DFT results

gaseous InMe(OMe)2⁺, doublet, cation of: dimethoxo(methyl)indium by ωB97X-D3(BJ) → Hirshfeld atomic charge of In 0.86 e, charge on the methyl ligand from Hirshfeld population analysis 0.04 e, least positive Hirshfeld partial charge on a methoxide ligand -0.17 e, maximum methoxo ligand charge (Hirshfeld) 0.27 e, Hirshfeld spin density on In 0.01, Hirshfeld spin on the Me ligand 0.00
gaseous InMe3(NMe3)⁺, doublet, cation of: trimethyl(trimethylamine)indium by ωB97X-D3(BJ) → Hirshfeld atomic charge of In 0.61 e, least positive Hirshfeld group charge among the methyl ligands -0.09 e, Hirshfeld charge per methyl ligand (most positive value) 0.18 e, Hirshfeld charge on the trimethylamine ligand 0.39 e, Hirshfeld spin density on In 0.12, minimum Hirshfeld spin population on a single methyl ligand 0.04
gaseous InMe2(NMe2)⁺, doublet, cation of: (dimethylamido)dimethylindium by ωB97X-D3(BJ) → Hirshfeld atomic charge of In 0.75 e, Hirshfeld charge q(CH3) of each methyl ligand -0.06 e, Hirshfeld charge on the NMe2 ligand 0.37 e, Hirshfeld spin density on In 0.03, Hirshfeld spin population ρ<sub>spin</sub> of each coordinated methyl group 0, Hirshfeld ρ<sub>spin</sub>(NMe₂) 0.98
gaseous InBr3(C2H4)⁺, doublet, cation of: tribromo(ethylene)indium by ωB97X-D3(BJ) → Hirshfeld atomic charge of In 0.59 e, lowest Br Hirshfeld atomic charge -0.08 e, max. Hirshfeld charge on one Br atom 0.07 e, ethylene ligand charge (Hirshfeld) 0.35 e, Hirshfeld spin density on In 0.01, lowest Hirshfeld spin population among the bromine atoms 0.00
gaseous In(SiH3)2⁻, singlet, anion of: bis(silyl)indium by ωB97X-D3(BJ) → Hirshfeld atomic charge of In -0.17 e, Hirshfeld charge on each silyl ligand -0.41 e
gaseous InH3(NMe3), name: trihydrido(trimethylamine)indium by ωB97X-D3(BJ) → Hirshfeld atomic charge of In 0.27 e, Hirshfeld charge q per single-atom H ligand on the central In -0.18 e, Hirshfeld charge on the trimethylamine ligand 0.26 e
gaseous In(NCO)3⁻, doublet, anion of: tris(isocyanato)indium by ωB97X-D3(BJ) → Hirshfeld atomic charge of In 0.55 e, Hirshfeld charge on each isocyanato ligand -0.52 e, Hirshfeld spin density on In 0.72, Hirshfeld spin population on each isocyanato ligand 0.09
gaseous InH2(OiPr)⁺, doublet, cation of: dihydrido(isopropoxo)indium by ωB97X-D3(BJ) → Hirshfeld atomic charge of In 0.74 e, Hirshfeld charge q per single-atom H ligand on the central In -0.06 e, net Hirshfeld charge on the OiPr ligand 0.38 e, Hirshfeld spin density on In 0.01, integrated spin density per monoatomic H ligand of the central In (Hirshfeld partitioning) 0.01, spin population on the O-i-Pr fragment from Hirshfeld analysis 0.97
gaseous InH2(NEtMe)⁺, doublet, cation of: (ethylmethylamido)dihydridoindium by ωB97X-D3(BJ) → Hirshfeld atomic charge of In 0.68 e, Hirshfeld charge q per single-atom H ligand on the central In -0.08 e, stockholder (Hirshfeld) charge on the ethyl(methyl)amido ligand 0.48 e, Hirshfeld spin density on In 0.02, integrated spin density per monoatomic H ligand of the central In (Hirshfeld partitioning) 0.01, Hirshfeld spin population on the NEtMe ligand 0.97
gaseous InMe2⁻, singlet, anion of: dimethylindium by ωB97X-D3(BJ) → Hirshfeld atomic charge of In -0.16 e, Hirshfeld charge q(CH3) of each methyl ligand -0.42 e
gaseous InCl(OEt)⁻, singlet, anion of: chloro(ethoxo)indium by ωB97X-D3(BJ) → Hirshfeld atomic charge of In 0.04 e, Hirshfeld atomic charge of Cl -0.50 e, sum of Hirshfeld atomic charges over the ethoxo ligand -0.55 e
gaseous InMe2(hfac), name: (hexafluoroacetylacetonato)dimethylindium by ωB97X-D3(BJ) → Hirshfeld atomic charge of In 0.63 e, Hirshfeld charge q(CH3) of each methyl ligand -0.14 e, Hirshfeld charge on the hexafluoroacetylacetonato ligand -0.34 e
gaseous InCl3(py)⁺, doublet, cation of: trichloro(pyridine)indium by ωB97X-D3(BJ) → Hirshfeld atomic charge of In 0.67 e, lowest Cl Hirshfeld atomic charge -0.15 e, max. Hirshfeld charge on one Cl atom 0.01 e, Hirshfeld charge on the pyridine ligand 0.47 e, Hirshfeld spin density on In 0.01, lowest Hirshfeld spin population among the chlorine atoms 0.00
gaseous InF2(OH)⁻, doublet, anion of: difluoro(hydroxo)indium by ωB97X-D3(BJ) → Hirshfeld atomic charge of In 0.33 e, Hirshfeld (stockholder) charge of each F atom -0.46 e, charge on the hydroxy group from Hirshfeld population analysis -0.40 e, Hirshfeld spin density on In 0.76, spin population (Hirshfeld) of each fluorine atom 0.07, Hirshfeld spin population on the hydroxo ligand 0.11
gaseous In(EtCp)Me2⁻, doublet, rearranged, anion of: (ethylcyclopentadienyl)dimethylindium by ωB97X-D3(BJ) → Hirshfeld atomic charge of In 0.22 e, Hirshfeld spin density on In 0.68
gaseous InH(NH2)2⁻, doublet, anion of: diamidohydridoindium by ωB97X-D3(BJ) → Hirshfeld atomic charge of In 0.02 e, Hirshfeld partial charge on the terminal hydrogen bound to the central indium -0.22 e, partial charge carried by each NH₂ moiety in the Hirshfeld scheme -0.40 e, Hirshfeld spin density on In 0.71, spin population (Hirshfeld) of the terminal hydrogen attached to the central indium 0.09, Hirshfeld spin population on each NH2 ligand 0.09